{"compound": "amorphous GeO2", "system": "reaction Ge-O + HF → Ge-F + H-O of one molecule with one Ge-O bond, at one 1.76 Å bond picked as typical, with the attacked Ge bonded to O at 1.74, O at 1.76, O at 1.76 and O at 1.77 Å, and the leaving O to 2 Ge at an angle of 126° to the bond, before the molecule comes", "method": "r²SCAN+rVV10", "remark": "a learned potential made the glass", "Bader charge of the attacked Ge [e]": 2.49, "Bader charge of the leaving O [e]": -1.25}
{"compound": "freestanding HfO2 membrane with (010) faces and 6 cation layers, derived from the polar oIII polymorph (Pca2_1)", "system": "polar axis c, with 1 × (O added as a peroxide) on each face per 26 Å² cell", "method": "r²SCAN+rVV10", "remark": "not checked against measurements", "change from the bulk in the spacing between cation layers 1 and 2 (counted from the surface, mean of both faces) [%]": 9.5, "change from the bulk in the spacing between cation layers 2 and 3 (counted from the surface, mean of both faces) [%]": -0.4, "change from the bulk in the spacing between cation layers 3 and 4 (counted from the surface, mean of both faces) [%]": 0.2}
{"compound": "fluorinated wurtzite ZnO(10-10), with 11.9 F per nm²", "system": "top Zn atom (originally bonded to 4 F and 1 O) carrying 1 DME (DME = 1,2-dimethoxyethane), 1.34 nm² cell", "method": "r²SCAN+rVV10", "remark": "the surface is metastable, as it has a lower form", "Bader charge of the Zn atom [e]": 1.44, "total Bader charge of the ligands [e]": 0.14, "outward displacement of the Zn atom [Å]": 0.28, "length of the Zn atom's shortest bond to the surface [Å]": 1.92, "number of the Zn atom's remaining bonds to the surface": 4}
{"compound": "bare alpha-Al2O3 (0001)", "system": "surface Al atom (bonded to 3 O, and to C of the adsorbate; 0.5 Å above the adsorbate-free surface's top heavy atom) beside reacted ZrCp(NMe2)3 (split into C6H18N3Zr (on Al and O) and C5H5 (on Al)), coverage 0.73 per nm²", "method": "PBEsol ΔSCF on r²SCAN+rVV10 geometries", "remark": "its lab check passed, but had no case like this; its calibration, in a metal, may not carry over; other products may be lower", "core-level Al 2p3/2 binding energy (from the vacuum level of the adsorbate-free surface, calibrated to one measured line) [eV]": 77.39}
{"compound": "CH3CH* → CH3C* + H* on Al/Rh-terminated RhAl(110)", "method": "harmonic transition-state theory on rev-vdW-DF2", "remark": "this method missed its lab check on barriers", "log10 of the forward rate constant in s⁻¹ (200 °C)": 8.4, "log10 of the forward rate constant in s⁻¹ (300 °C)": 9.3, "log10 of the forward rate constant in s⁻¹ (400 °C)": 9.9, "log10 of the backward rate constant in s⁻¹ (300 °C, per site at unit coverages)": 5.7}
{"compound": "gaseous InCl(OMe)⁻", "system": "singlet, anion of: chloro(methoxo)indium", "method": "ωB97X-D3(BJ)", "In-Cl distance [Å]": 2.579, "In-O distance [Å]": 2.092, "Cl-In-O angle [degrees]": 97}
{"compound": "H3O⁺-assisted hydrolytic Si–C bond rupture in aqueous medium (Si(OH)F2-CH2SiH3 cluster for SiC or SiCO)", "system": "3 further explicit waters, etchant at 1 mol/L, associative path", "method": "LC-ωPBE-D3(BJ)/SMD//B3LYP-D4", "remark": "this method missed its lab check; the change with temperature is unreliable; probably too high, as the hydronium must stay beside the bond", "log10 of the Eyring rate per bond in s⁻¹ (80 °C, 1 mol/L of etchant)": -16.6, "log10 of the Eyring rate per bond in s⁻¹ (160 °C, 1 mol/L of etchant)": -13.2}
{"compound": "AlH2(acac) adsorbed on Ir(111)", "system": "acac: acetylacetonate", "method": "detailed balance with unit sticking on rev-vdW-DF2", "remark": "this method missed its lab check on binding energies; a bond is so stretched that an adsorbate may be little more than its pieces", "log10 of the desorption rate constant in s⁻¹ (200 °C)": -21.8, "log10 of the desorption rate constant in s⁻¹ (300 °C)": -14.9, "log10 of the desorption rate constant in s⁻¹ (400 °C)": -10.1}
{"compound": "the gas-phase reaction Ge(CH2tBu)Cl3 → GeCl3 + CH2tBu", "method": "ωB97M(2)//PBE0-D3(BJ)", "bond dissociation enthalpy at 298 K [kJ/mol]": 331.3}
{"compound": "c-boron monoarsenide", "system": "Cu interstitial defect (Cu_i)", "method": "DD-RSH-CAM", "distance from the Cu atom to its nearest neighbour, B (charge +1) [Å]": 2.12}
{"compound": "gas-phase ion-pair formation e⁻ + Rh(C5Me5)(CO)2 → Rh(CO)2⁻ + C5Me5⁺ + e⁻", "method": "r²SCAN-D4//ωB97X-D3(BJ)", "remark": "not checked against measurements", "thermochemical threshold energy at 0 K [eV]": 8.01}
{"compound": "atomic Cl adsorbed on Si-terminated C54-TiSi2(111) precovered with 3.7 N(CH3)2 per nm²", "system": "1.36 nm² cell", "method": "optB88-vdW//rev-vdW-DF2", "remark": "the same calculation in rev-vdW-DF2 missed its lab check on clean surfaces", "adsorption energy (negative if bound) [eV]": -3.42, "change in adsorption energy from the clean surface (positive if weaker) [eV]": -0.17}
{"compound": "Ge (Fd-3m) with Tl on 1.56% of the Ge sites (6.8×10²⁰ cm⁻³)", "system": "periodic array of neutral dopants, at the undoped r2SCAN lattice, no spin-orbit coupling, conduction band edge taken at L", "method": "HSE06 on r²SCAN geometries", "remark": "not checked against measurements", "shift on doping of the lowest level into which the valence band edge splits [eV]": -0.888, "spectral weight of the lowest level into which the valence band edge splits [%]": 8, "shift on doping of the second-lowest level into which the valence band edge splits [eV]": 0.179, "spectral weight of the second-lowest level into which the valence band edge splits [%]": 91}
{"compound": "reaction Rh(acac)(CO)2* → Rh(CH3C(O)CHC(CH2)O)(CO)2* + H* on Rh(111) precovered with 5.7 NH per nm²", "system": "1.57 nm² cell, acac: acetylacetonate", "method": "harmonic transition-state theory on rev-vdW-DF2", "remark": "this method missed its lab check on clean surfaces' barriers; the barrier may be too high, as the path starts above the reactants' lowest state; may be too fast, as any rise to the separated fragments isn't counted", "log10 of the forward rate constant in s⁻¹ (200 °C)": 5.4, "log10 of the forward rate constant in s⁻¹ (300 °C)": 6.5, "log10 of the forward rate constant in s⁻¹ (400 °C)": 7.2, "log10 of the reaction probability per collision from the gas (300 °C, if the layer doesn't block it)": 0.0}
{"compound": "clean (0001) facet of Ru", "system": "reaction Ru(dmbd)(CO)3 → C9H9O3Ru* + H* (by C-H scission; Ru(dmbd)(CO)3 = tricarbonyl(2,3-dimethylbutadiene)ruthenium) at a full inhibitor layer of acetylacetone (enol) (bound by Hacac → C5H7O2* + ½ H2; 2.5 per nm²), 1.57 nm² cell, gas at 10 Pa", "method": "transition-state theory on rev-vdW-DF2//r²SCAN+rVV10", "remark": "not checked against measurements; a product has no bond to the surface, and might desorb; an unconfirmed saddle; its electronic state is in doubt; with estimated vibrations", "log10 of the reverse rate constant in s⁻¹ (250 °C)": 6.9}
{"compound": "CHCC surface species on a RuAl(100) slab with aluminum termination", "method": "rev-vdW-DF2", "shortest bond from adsorbate C to surface Al [Å]": 2.04, "longest C-C bond length within the adsorbate [Å]": 1.36, "C-H bond length within the adsorbate [Å]": 1.10}